DFT results

Within r2SCAN, the (B_Ga + Li_Ga) complex in GaN (charge -1, C1 symmetry, local vibrational mode: the 5th highest of 9, in a phonon gap) is found to have a fraction of the mode's kinetic energy localized on the defect's B atom of 0.22, a normalized kinetic energy distribution (KED) weight in the mode for a neighboring N atom 1.67 Å away from the defect's B of 0.17, a normalized kinetic energy distribution (KED) weight in the mode for a neighboring N atom 1.65 Å away from the defect's B of 0.16, a normalized kinetic energy distribution (KED) weight in the mode for a neighboring N atom 1.60 Å away from the defect's B of 0.14, a normalized kinetic energy distribution (KED) weight in the mode for a neighboring N atom 1.66 Å away from the defect's B of 0.11 and a vibration angle of the defect's B atom with respect to the c-axis of 43 deg.

Within r2SCAN, the (Al_Zn + Na_Zn) complex in ZnO (charge 0, C1 symmetry, local vibrational mode: the 6th highest of 7, in a phonon gap) is found to have a fraction of the mode's kinetic energy localized on the defect's Al atom of 0.28, a fractional contribution to the mode's kinetic energy from the larger contributor of 2 oxygen atoms 1.79 Å from the defect's aluminum of 0.15, a proportion of the vibrational mode's kinetic energy carried by an O neighbour 1.79 Å away from the Al of the defect (lesser share of 2 such neighbours) of 0.12, a fractional contribution to the mode kinetic energy from a Zn atom in the neighbourhood of the defect of 0.07, a fractional contribution to the mode kinetic energy from a Na atom in the neighbourhood of the defect of 0.06 and a normalized kinetic energy distribution (KED) weight in the mode for a neighboring O atom 1.80 Å away from the defect's Al of 0.05.

Interstitial N next to interstitial N in wurtzite AlN (space group P63mc) (charge +1, C1 symmetry, local vibrational mode: the highest of 3, shared by the defect's N and N) was studied in r2SCAN, where its mode kinetic energy fraction on the second of the defect's two N atoms equals 0.52, its kinetic energy distribution (KED) fraction for one of the two N atoms in the defect equals 0.35, its normalised kinetic energy distribution (KED) weight in the mode for a neighbouring N atom 1.40 Å away from the defect's N equals 0.06, its normalised kinetic energy distribution (KED) weight in the mode for a neighbouring N atom 1.41 Å away from the defect's N equals 0.05 and its angle between the c axis and the displacement of the other of the two N atoms in the defect equals 52 deg.

The (V_Sb + Hᵢ) complex in GaSb (charge +2, C3v symmetry, local vibrational mode: the 2nd highest of 2, a bend or wag of H across its bond to Ga, 2-fold degenerate) was studied in r2SCAN, where its fraction of the mode's kinetic energy localized on the defect's H atom equals 0.98.

The (V_P + Hᵢ) complex in GaP (charge 0, C2v symmetry, local vibrational mode: the 3rd highest of 3, a bend or wag of H across its bonds to Ga and Ga) was studied in r2SCAN (remark: the cell may be too small; may depend on the cell's size and k-points), where its fraction of the mode's kinetic energy localized on the defect's H atom equals 0.98 and its angle between ⟨110⟩ and the displacement of the defect H atom equals 1 deg.

The (B_Si + C_Si) complex in beta-SiC (3C polytype, charge +1, Cs symmetry, local vibrational mode: the 4th highest of 6, mostly of atoms other than the defect's C and B, in a phonon gap) was studied in r2SCAN (remark: the structure may be metastable in r2SCAN), where its fraction of the mode's kinetic energy on one C atom 1.50 Å from the defect C atom equals 0.20, its fraction of the mode's kinetic energy on one C atom 1.63 Å from the defect C (larger fraction of 2 such atoms) equals 0.16, its fractional contribution to the mode kinetic energy from a C atom in the neighbourhood of the defect equals 0.13, its mode KE fraction on a C neighbor at 1.63 Å from the defect C (lower value of 2 such neighbors) equals 0.10 and its fractional contribution to the mode kinetic energy from a C neighbour 1.64 Å away from the B of the defect equals 0.03.

Within r2SCAN, the (Mg_Si + Si_N) complex in beta-Si₃N₄ (charge -1, C1 symmetry, local vibrational mode: the highest of 6, mostly of atoms other than the defect's Mg) (remark: the structure may be metastable in r2SCAN) is found to have a normalized kinetic energy distribution (KED) weight in the mode for a neighboring N atom 1.94 Å away from the defect's Mg of 0.73, a fractional contribution of a nearby silicon atom to the kinetic energy of the mode (greater of 2 such contributions) of 0.09, a normalised kinetic energy distribution (KED) weight of the Si atom contributing less to the mode out of 2 nearby of 0.07 and a normalized kinetic energy distribution (KED) weight in the mode for a neighboring N atom 1.92 Å away from the defect's Mg of 0.05.

Si on La's site next to interstitial H in hexagonal La2O3 (space group P-3m1) (charge +2, C1 but nearly Cs symmetry, local vibrational mode: the 5th highest of 7, mainly a stretch of O-Si) was studied in r2SCAN (remark: may depend on the cell's size and k-points), where its normalized kinetic energy distribution (KED) weight in the mode for a neighboring O atom 1.67 Å away from the defect's Si equals 0.64, its fraction of the mode's kinetic energy localized on the defect's Si atom equals 0.23, its KE(O)/KE(mode) for O at 1.65 Å from defect Si (maximum over 3 such atoms) equals 0.05, its fractional contribution to the mode's kinetic energy from the 2nd largest contributor of 3 oxygen atoms 1.65 Å from the defect's silicon equals 0.05, its fraction of the mode's kinetic energy on an O atom 1.65 Å from the defect's Si (3rd largest fraction among 3 such atoms) equals 0.02 and its vibration angle of the defect's Si atom with respect to the c-axis equals 7 deg.

Within r2SCAN, Si on Hf's site next to Si on Hf's site in HfSiO4 (space group I41/amd) (charge +2, C1 symmetry, local vibrational mode: the highest of 4 found about its light atoms, in a phonon gap) (remark: further local modes may be missing) is found to have a fractional contribution to the mode's kinetic energy from the larger contributor of 2 oxygen atoms 1.60 Å from the defect's silicon of 0.17, a fractional contribution to the mode kinetic energy from a Si atom in the neighbourhood of the defect of 0.14, a kinetic energy distribution (KED) fraction for one of the two Si atoms in the defect of 0.10, a mode kinetic energy fraction on the second of the defect's two Si atoms of 0.09, a normalized kinetic energy distribution (KED) weight in the mode for a neighboring O atom 1.64 Å away from the defect's Si of 0.05 and a normalized kinetic energy distribution (KED) weight in the mode for a neighboring O atom 1.68 Å away from the defect's Si of 0.05.

Within r2SCAN, the (B_Ga + O_As) complex in GaAs (charge -1, Cs symmetry, local vibrational mode: the 2nd highest of 4) is found to have a fraction of the mode's kinetic energy localized on the defect's B atom of 0.91, a fraction of the mode's kinetic energy localized on the defect's O atom of 0.04, a fractional contribution to the mode's kinetic energy from the larger contributor of 2 arsenic atoms 2.13 Å from the defect's boron of 0.02, a proportion of the vibrational mode's kinetic energy carried by an As neighbour 2.13 Å away from the B of the defect (lesser share of 2 such neighbours) of 0.02 and an angle between ⟨110⟩ and the displacement of the defect B atom of 0 deg.

Within r2SCAN, B on Mg's site next to Na on Mg's site in MgO (space group Fm-3m) (charge -1, Cs symmetry, local vibrational mode: the 2nd highest of 3) is found to have a fraction of the mode's kinetic energy localized on the defect's B atom of 0.64, a fractional contribution to the mode's kinetic energy from the larger contributor of 2 oxygen atoms 1.53 Å from the defect's boron of 0.11, a proportion of the vibrational mode's kinetic energy carried by an O neighbour 1.53 Å away from the B of the defect (lesser share of 2 such neighbours) of 0.11, a normalized kinetic energy distribution (KED) weight in the mode for a neighboring O atom 1.60 Å away from the defect's B of 0.02 and an angle between ⟨110⟩ and the displacement of the defect B atom of 6 deg.

Within r2SCAN, the (Mg_Ti + Hᵢ) complex in rutile TiO₂ (space group P4₂/mnm, #136) (charge -1, C1 symmetry, local vibrational mode: the 2nd highest of 2, a bend or wag of H across its bond to O) (remark: the perfect host has unstable modes in r2SCAN) is found to have a fraction of the mode's kinetic energy localized on the defect's H atom of 0.93, a normalized kinetic energy distribution (KED) weight in the mode for a neighboring O atom 0.97 Å away from the defect's H of 0.03 and a vibration angle of the defect's H atom with respect to the c-axis of 84 deg.